When a neutral Ge monovacancy in W$_{2}$MoGe$_{2}$Si$_{4}$ (Imm2) (27 atoms per supercell, pure elements as reference) is calculated with TPSS (remark: doubtful: it includes the strain energy of another functional's geometry), the formation enthalpy is 2.66 eV.
We ran MACE-MPA-0 (machine-learned potential) on neutral interstitial Sn in Si$_{6}$Ge$_{5}$Sn (P3m1) (36 atoms per supercell, pure elements as reference) and found that its formation enthalpy is 2.21 eV.
We ran PET-OMat-S (machine-learned potential) on a neutral N monovacancy (next to 1 In, 3 Sc and 2 Y) in Y$_{2}$Sc$_{2}$InN$_{5}$ (C2/m) (30 atoms per supercell, pure elements as reference) and found that its formation enthalpy is 2.79 eV.
We ran revPBE+D3(BJ) on a neutral Hg monovacancy in Na$_{2}$HgSn (F$\bar{4}$3m) (32 atoms per supercell, pure elements as reference) (remark: doubtful: it includes the strain energy of another functional's geometry) and found that its formation enthalpy is 1.24 eV.